## amorphous In-Zn oxide (In:Zn = 5:1), In atom (bonded to 6 O; to 5 O without the defect; 2.92 Å from the defect) at interstitial H (charge -1; as a hydroxyl; nearest metals In at 2.6 Å, In at 2.6 Å, In at 2.7 Å, Zn at 2.9 Å and In at 2.9 Å)
r2SCAN results
remark: not checked against measurements; a learned potential made the glass; it may ionize in a larger cell; metals trap two of the electrons, and in HSE06 such forms are almost never as stable as charge +1; includes a lasting rearrangement of the glass; without the cell's charged background, about 0.2 eV higher per unit of positive charge; with the core hole its sign may differ
initial-state chemical shift of the In 1s binding energy from its mean in the defect-free film: 0.60 eV
In 1s binding energy shift in the initial-state approximation, relative to the same atom without the defect: 0.08 eV

## In-Ga-Zn oxide (amorphous, 1:4:1 metal atomic ratio), In atom (bonded to 5 O; 3.10 Å from the defect) at interstitial H (charge -1; as a hydroxyl; nearest metals Ga at 2.4 Å, Ga at 2.5 Å, Ga at 2.6 Å, Ga at 3.0 Å and In at 3.1 Å)
r2SCAN results
remark: not checked against measurements; a learned potential made the glass; metals trap two of the electrons, and in HSE06 such forms are almost never as stable as charge +1; without the cell's charged background, about 0.2 eV higher per unit of positive charge; with the core hole its sign may differ
initial-state chemical shift of the In 1s binding energy from its mean in the defect-free film: 0.00 eV
In 1s binding energy shift in the initial-state approximation, relative to the same atom without the defect: 0.13 eV

## amorphous In-Ga-Zn oxide (In:Ga:Zn = 4:1:1), In atom (bonded to 5 O; to 6 O without the defect; 3.64 Å from the defect) at two interstitial H from a split H2 (charge 0; as one H on metal and a hydroxyl; the metals nearest to either H are In at 1.8 Å, In at 2.6 Å, In at 2.6 Å, In at 2.6 Å and In at 2.7 Å)
r2SCAN results
remark: not checked against measurements; a learned potential made the glass; with the core hole its sign may differ
initial-state chemical shift of the In 1s binding energy from its mean in the defect-free film: 0.19 eV
In 1s binding energy shift in the initial-state approximation, relative to the same atom without the defect: -0.04 eV

## In-Ga-Zn oxide (amorphous, 2:3:1 metal atomic ratio), In atom (bonded to 5 O; to 6 O without the defect; 2.92 Å from the defect) at an O vacancy (charge +2; the missing O was bonded to 1 In and 2 Ga; nearest metals Ga at 1.9 Å, In at 2.0 Å, Ga at 2.2 Å, In at 2.9 Å and Ga at 3.6 Å)
r2SCAN results
remark: not checked against measurements; a learned potential made the glass; includes a lasting rearrangement of the glass; without the cell's charged background, about 0.2 eV higher per unit of positive charge; with the core hole its sign may differ
initial-state chemical shift of the In 1s binding energy from its mean in the defect-free film: 0.09 eV
In 1s binding energy shift in the initial-state approximation, relative to the same atom without the defect: 0.07 eV